Calculated properties

| formula | space group | case | functional | theoretical electronic band gap [eV] |
|---|---|---|---|---|
| InGaPSb | Pmm2 | -1.5% uniaxial strain along [100] | PBEsol+D3(BJ) | 0.00 |
| TlScTe₂ | R3m, no. 160 | - | BLYP | 0.37 |
| Ta₄WMoAg₂ | Amm2, no. 38 | - | HSE12s+SOC | 0.00 |
| Sr₄SbBiO | I4mm, no. 107 | - | DD-r2SCANH | 1.95 |